Calculated properties

Task: estimate the transition-state theory on r2SCAN+rVV10 (no better than guessing on published processes) result for the initial uptake of (1-ethyl-1,4-cyclohexadiene)(ethylbenzene)ruthenium with no inhibitor on wurtzite CoO(0001) with 5.7 bridging OH per nm² (a model of cobalt's native oxide) versus amorphous SiO2 with 4.1 OH per nm² (precursor partial pressure 10 Pa) (remark: this method missed its lab check on sticking probabilities; first steps on ideal surfaces, not a film's selectivity; one patch of a glass that a learned potential made; the limits are for a further step that takes 1 s or no time; the reference surface relaxed to a lower form; the slab has a lower form; this approach missed its lab check on selectivity; uptake on SiO2 is rough; uptake on oxidised Co may be too low).
Answer: lower limit of log10 of the uptake rate on oxidised Co over that on SiO2 at 150 °C -9.1, lower limit of log10 of the uptake rate on oxidised Co over that on SiO2 at 250 °C -8.0, lower limit of log10 of the uptake rate on oxidised Co over that on SiO2 at 350 °C -6.8, log10 of the oxidized-Co/SiO2 uptake rate ratio, upper limit, at 150 °C -4.7, log10 of the oxidized-Co/SiO2 uptake rate ratio, upper limit, at 250 °C -0.8 and log10 of the oxidized-Co/SiO2 uptake rate ratio, upper limit, at 350 °C 0.8